[rev-vdW-DF2] the reaction Mo(C6H6)* + O* → Mo* + cyclo[CH(O)CHCHCHCHCH]* on Mo(321) (remark: this method missed its lab check; the barrier may be far too high, as the path may not begin at the reactant's lowest pose; only an estimate, as no saddle converged): E_TS − E_IS, with the reactants adsorbed separately as the initial state = 2.56 eV
[a mean-field microkinetic model on optB88-vdW//rev-vdW-DF2 (worse than guessing on published processes)] thermal ALD of Ru on Ru(0001) from Ru(CH2CHCH2)2(cod), then O3, then H2, doses: 10 Pa for 2 s then 100 Pa for 10 s then 100 Pa for 10 s, with 5 s purges, cod: 1,5-cyclooctadiene (remark: this model missed its lab check; the model has no sink for the precursor's carbon, so any that stays limits growth; self-limited growth; the cycles swing, perhaps falsely, and their mean is taken): net Ru growth per cycle at 300 °C = 0.75 atoms/nm²
[DD-PBE0 on HSE06 geometries] baddeleyite-type hafnium(IV) oxide, aluminum incorporated on the hafnium sublattice, charge +1, spin 1, about C1 symmetry, nucleus: Hf with 7 O at 2.01 to 2.29 Å, 4.08 Å from the atom with the most spin (remark: a lower, rearranged state exists): Voronoi spin population of the atom = -0.013 electrons
[LAK on r2SCAN geometries] amorphous InGaZnO4, In atom (neighbours O at 2.13, 2.16, 2.17, 2.23, 2.26 and 2.36 Å; nearest metal Zn at 3.14 Å; 3.94 Å from the defect) at an O vacancy (charge +1; the missing O was bonded to 2 Ga and 1 Zn; nearest metals Ga at 1.7 Å, Ga at 1.8 Å, Zn at 2.0 Å, In at 3.7 Å and Zn at 3.8 Å) (remark: not checked against measurements; a learned potential made the glass; the isotropic part lacks core polarization; this form is never the stable one in HSE06): isotropic hyperfine parameter a for In-115 = 242 MHz, principal value of A(¹¹⁵In) with the smallest magnitude = 233 MHz, ¹¹⁵In A-tensor principal value (middle by absolute value) = 234 MHz, largest-magnitude principal value of the ¹¹⁵In hyperfine tensor = 260 MHz
[LC-ωPBE-D3(BJ)/SMD//B3LYP-D4] wet chemical oxidation of the Si-Ge bond in SiGe (cluster model SiH(GeH3)2-GeH3) by HO2⁻ in water, 3 extra explicit H2O, [etchant] = 1 M, multistep oxidation pathway (remark: this method missed its lab check; ωB97M-V's barriers for Ge and SiGe are far above those from measured etch rates): largest free energy barrier at 25 °C measured from the reactants or any preceding minimum = 93.6 kJ/mol, base-10 logarithm of the per-bond Eyring rate in s⁻¹ at 25 °C and an etchant concentration of 1 mol L⁻¹ = -3.6
[RPBE//rev-vdW-DF2] bond-breaking step that turns adsorbed Al(CH3)3Br into adsorbed Al(CH3)3 plus bromine adatom on Al/Sc-terminated Al3Sc(111) (remark: this method puts whole depositions too far uphill; an adsorbate has partly split): reaction energy with each species adsorbed separately = -0.25 eV
[HSE06 (partly with r2SCAN force constants) + T-matrix and Boltzmann transport] 3C-carborundum in #216, zirconium incorporated on the carbon sublattice, 1E20 defects/cm3 of charge +2, Zr shifted off its lattice site (interstitial-like, adjacent vacancy), phonon scattering by carriers not included (remark: the same calculation in r2SCAN missed its lab check on dopants that give free carriers; may not be converged in the phonon mesh; from a small supercell, whose images affect the defect strongly): κ_L (300 K, defect mass perturbation only) = 221 W/mK
[r2SCAN meta-GGA] amorphous Mo2C, nspin = 1, connectivity from covalent radii with 0.45 Å tolerance on their sum (remark: a learned potential made the glass): average C–C coordination number = 0.02, average number of Mo neighbors per C atom = 6.24, average number of C neighbors per Mo atom = 3.12, average Mo–Mo coordination number = 11.40
[r2SCAN+rVV10] hydroxylated (101) surface of α-cristobalite SiO2, 4.9 OH nm⁻², all single silanols, reaction O-SiMe2(NMe2)* + MeOH → O-SiMe2(OMe)* + HNMe2 (co-reactant's ligand exchange; following O-H* + SiMe2(NMe2)2 → O-SiMe2(NMe2)* + HNMe2; the grafted Si is bonded to one O of the surface), lateral cell area of 1.63 nm²: zero-point energy correction to the activation energy from the adsorbed state = -0.09 eV, change in the transition-state energy on including ZPE, versus separated reactants = -0.07 eV, change in the pre-reaction adsorption energy on including ZPE = 0.02 eV, difference in zero-point energy between the separated products and the separated reactants (products minus reactants) = 0.03 eV
[DFT-LDA] wurtzite GaN with Zn on 6.25% of the cation sites and W on 2.08% of the cation sites, stress-free, one quasi-random Ga44Zn3WN48 cell, single domain (remark: the same calculation in r2SCAN+rVV10 missed its lab check): 33 component of the piezoelectric strain tensor d = 3.0 pm/V, 31 component of the piezoelectric strain tensor d = -1.6 pm/V, 15 component of the piezoelectric strain tensor d = -3.3 pm/V, film piezoelectric modulus d33,f under substrate clamping, along c = 2.18 pm/V
[binary-encounter-Bethe (BEB) theory on Hartree-Fock orbitals with an ωB97M-V threshold] gaseous Co(OH)2, name: dihydroxocobalt (remark: not checked against measurements; Hartree-Fock's electronic state may differ from DFT's): peak electron-impact total ionization cross section (TICS) = 6.65 Å², electron energy E_max at peak ionization cross section = 102 eV
[harmonic transition-state theory on r2SCAN+rVV10//rev-vdW-DF2] the reaction CH3NH2* → CH2NH2* + H* on Si-terminated NiSi2(111) (remark: the same calculation in rev-vdW-DF2 missed its lab check on barriers): log10 of the rate constant of the forward reaction in s⁻¹ at 200 °C = -8.6, log10 of the rate constant of the forward reaction in s⁻¹ at 300 °C = -4.7, log10 of the rate constant of the forward reaction in s⁻¹ at 400 °C = -2.0, log10 of the backward rate constant in site⁻¹ s⁻¹ at 300 °C and unit coverages = -3.4, log10 of the reactive uptake coefficient per gas-surface collision at T = 300 °C = -10.9
[LAK + Landauer transport] the hcp Ru(0001) / 3 atomic planes of Ta-terminated WC-type TaN(0001) / hcp Ru(0001) junction, listed from the bottom up, matched at 16:13:16 surface cells, strained by up to 1.4%, each crystal's close-packed rows turned from the last one's by 14° then 14° (remark: the same calculation in r2SCAN missed its lab check on sharp joins of pure metals; an idealized interface; a layer is distorted or partly rebuilt; a lower structure may exist): RA product = 1.17 fΩ m², 1 − T̄ (T̄ = mean electron transmission probability) = 66.3 %, area-normalised Landauer conductance, G/A = 0.5678 ×10¹⁵ S/m²
[scalar-relativistic Hartree-Fock] isolated P⁰–Os⁰ atom pair, lowest-lying state found, measured from the free-atom dissociation limit (remark: not checked against measurements; lacks spin-orbit coupling, which matters here): interaction energy at a separation of 1.5 Å = 11.56 eV, interaction energy at a separation of 1.6 Å = 6.544 eV, interaction energy at a separation of 1.8 Å = 1.686 eV, interaction energy at a separation of 2 Å = -0.143 eV
[rev-vdW-DF2] *CH3CHCH → *CH3CCH + *H on Al3Ti(110) (Al-terminated): d(C–H) at the transition state for the bond being cleaved = 1.43 Å, ν‡ (magnitude of the imaginary frequency, fixed slab) = 625 1/cm, net Bader charge of the adsorbate at the transition state = -2.42 e, ΔZPE‡ (forward) = -0.14 eV
[B3LYP-D4/C-PCM] aqueous cleavage of the Si-O bond of Si(CH2SiH3)(OH)2-OSiH3 (a cluster model of a low-k film or a silane's monolayer) by acid hydrolysis with H3O⁺, 3 added explicit waters, c(etchant) = 1 mol/L, along the associative path (remark: this method missed its lab check; probably too high, as the hydronium must stay beside the bond): free energy rise between the two structures that determine the ωB97M-V barrier (25 °C) = 109.0 kJ/mol
[RPBE on rescaled PBEsol geometries] CoSi2, B step (close-packed, with a triangular microfacet) on the (111) surface, fluorite structure, unreconstructed, terrace ending in a whole Si-Co-Si layer, one layer high, from the vicinal (553) surface with terraces 14.1 Å wide, second lowest-energy edge termination in PBEsol at midway chemical potentials, whose least coordinated atom is Si with 4 neighbours, with 1 more Si atom per period than the crystal and its terraces would have (remark: the same calculation in r2SCAN+rVV10 missed its lab check): step energy per repeat unit at the midpoint of the pure-element chemical potential limits = 1065 meV, step line energy at the midpoint of the chemical potential range bounded by the pure elements = 279.6 meV/Å, step formation energy per period in the Co-rich limit (μ_Co of pure Co) = 1382 meV, step formation energy per period in the Si-rich limit (μ_Si of pure Si) = 747 meV
[B2GP-PLYP-D3(BJ)//ωB97X-D3(BJ)] gas-phase EI fragmentation CuO2 + e⁻ → [CuO]⁺ + O + 2e⁻ (remark: not checked against measurements; the double hybrid and the other functionals disagree; a ground state's spin is unsure): thermodynamic threshold (T = 0 K) = 11.08 eV
[DD-RSH-CAM] 2H-WSe2 in P63/mmc, Cr on W's site (remark: this method missed its lab check): most positive thermodynamically stable charge state = 0.00 e
[rev-vdW-DF2//r2SCAN+rVV10] Co(0001) (one adatom), reaction Co(CO)* → Co(CO)(g) at the added Co atom (originally bonded to 3 Co), A = 1.31 nm² per surface cell (remark: not checked against measurements; a state may be metastable): desorption energy of the volatile etch product = 3.34 eV
[HSE06 hybrid DFT] near-interface oxygen vacancy in a-La2O3/a-SiO2, 0.5 Å into the amorphous La2O3 from interface 1, total charge +2, reaction: H in the O vacancy + H on a nearby anion → the vacancy + H2 (remark: one path at one site in one model; the end is hardly a minimum; more than one step, with one saddle converged; not checked against measurements): backward barrier = 0.01 eV
[TASK] carbon substituting for oxygen near the interface of amorphous SiO2 on amorphous InGaZnO4, model 2, 6.6 Å deep in a-InGaZnO4, measured from interface 1 (remark: one site in one model; a metastable level in HSE06; includes a wider rearrangement of the stack; the same calculation in HSE06 missed its lab check): ε(+2/+1) − E_VBM, a-InGaZnO4 = 1.32 eV, ε(0/-1) − E_VBM, a-InGaZnO4 = 1.47 eV
[CCSD(T)//ωB97X-D3(BJ)] the gas-phase dissociative ionization e⁻ + styrene → Ph + C2H3⁺ + 2 e⁻: thermodynamic threshold (T = 0 K) = 13.56 eV
[DFT-LDA] coherent, periodic multilayer of rock-salt-type MgO and BeO with layers parallel to (001), alternating layers 1 and 1 cation planes thick, mechanically free (remark: not checked against measurements; the rock-salt cell is probably only metastable): ΔE vs. 0.5 rocksalt MgO + 0.5 wurtzite BeO = 505.7 meV per formula unit
[ωB97M-V//ωB97X-D3(BJ)] gas-phase oxidative insertion of Ru(tmm)(CO)2 into SiH2Cl2 to form RuH(SiHCl2)(tmm)(CO)2, tmm: trimethylenemethane (remark: this method missed its lab check on transition metals' reaction enthalpies; a species has a lower, rearranged form; the bond is only partly broken in the product): enthalpy of reaction at 298 K = -131.9 kJ/mol, Gibbs free energy of reaction at 100 °C and 1 bar = -64.3 kJ/mol, Gibbs free energy of reaction at 200 °C and 1 bar = -45.4 kJ/mol, Gibbs free energy of reaction at 300 °C and 1 bar = -26.5 kJ/mol, Gibbs free energy of reaction at 400 °C and 1 bar = -7.8 kJ/mol
[DD-r2SCAN] wurtzite GaN in P63mc, interstitial Rh, net spin 1 μB at charge +2 and 2 μB at charge +1: generalised configuration coordinate offset ΔQ between the +2 and +1 charge states = 2.54 amu^½ Å, maximum atomic displacement between charge states +2 and +1 = 0.14 Å
[r2SCAN meta-GGA] gallium zinc oxide (amorphous, 1 Ga per 1 Zn), O atom (bonded to 1 Ga and 2 Zn; 2.69 Å from the defect) at an O vacancy holding one H (charge -1; as H on metal; the missing O was bonded to 2 Ga and 2 Zn; nearest metals Ga at 1.3 Å, Zn at 1.8 Å, Zn at 2.1 Å, Zn at 3.2 Å and Zn at 3.4 Å) (remark: not checked against measurements; a learned potential made the glass; metals trap two of the electrons, and in HSE06 such forms are almost never as stable as charge +1; without the cell's charged background, about 0.2 eV higher per unit of positive charge; with the core hole its sign may differ): ΔE_B(O 1s, initial state) with respect to the pristine-film O average = -0.67 eV, initial-state ΔBE(O 1s) vs. the same atom without the defect = -0.38 eV
[r2SCAN-D4//ωB97X-D3(BJ)] gaseous MoO2Cl(OtBu), name: (tert-butoxo)chlorodioxomolybdenum (remark: not checked against measurements): vertical ionization potential = 10.37 eV, adiabatic ionisation energy = 9.76 eV, EA_v = 0.65 eV, electron affinity (adiabatic) = 1.67 eV, VDE (anion) = 2.25 eV
[rev-vdW-DF2] cyclopentadienyl formation on W(110) via cyclo[CH(O)CHCHCHCH]* → C5H5* + O*: d(O–C) at the transition state for the bond being cleaved = 1.74 Å, ν‡ (magnitude of the imaginary frequency, fixed slab) = 355 1/cm, net Bader charge of the adsorbate at the transition state = -1.74 e, ΔZPE‡ (forward) = -0.06 eV
[r2SCAN meta-GGA] Sc-substituted wurtzite GaN (16.7% cation-site substitution), (0001)-oriented film at -2% epitaxial strain, biaxial, one Ga40Sc8N48 special quasirandom structure, uniform switching through the hexagonal layered (h-BN-type) phase: spontaneous polarization P_s (half the switched charge along c) = 134.4 μC/cm2
[LAK + defect scattering theory] Al2Lu in #227, interstitial chlorine (remark: not checked against measurements): residual resistivity per atomic percent in the dilute limit = 31.8 μΩ cm per at.%
[ωB97X-D3(BJ)] transition state of the gas-phase oxygen transfer CoCp(CO) + N2O → CoOCp(CO) + N2, elementary step 2/2, S = 1 spin surface: r(N–O) of the scissile bond = 1.50 Å, MBO(N–O) for the bond broken during the reaction = 0.77, d(Co–O) for the bond formed by the reaction = 1.82 Å, Mayer bond order for the cobalt–oxygen bond established in the course of the reaction = 0.81